Calculated properties

[PET-OMat-S (machine-learned potential)] tetragonal Mn2RuAl2Ga (I4mm): heat of formation = -0.3 eV/atom
[DFT-r2SCAN] CsMgAgTe2 (I-4m2): heat of formation = -1.0 eV/atom